Calculated properties

HSE06 hybrid DFT gives CaZnHf₂O₆ (P4/mmm, no. 123) a calculated minimum direct band gap of 1.696 eV.
When unstrained AlP (F-43m) is measured, the smallest direct gap is 3.6 eV (298 K). HSE06 hybrid DFT predicts that B3 aluminium phosphide (constrained to the GaP lattice) has a calculated minimum direct band gap of 4.374 eV.
DFT (PBE) predicts that ordered Ga₁.₅Al₀.₅O₃ (Cm, no. 8) (+3% shear, axes [100] and [010]) has a conduction-band effective mass of 0.26 m_e.
DFT (PBEsol) gives CeLaFe₂Ge₂ (P4mm, no. 99) a mass density of 7.770 g/cm3, an avg. NN distance r_NN of 2.567 Å, a unit-cell edge length a of 4.110 Å, a c-axis length of 6.782 Å and an average Ge-site bond length (4 nearest neighbors) of 2.403 Å.